Simulation summary

SnCd3Zn4O8 (space group No. 8) by PBEsol => formation enthalpy -1.24 eV per atom
Lu2Pd2Si (space group No. 127) by r2SCAN => formation enthalpy -0.79 eV per atom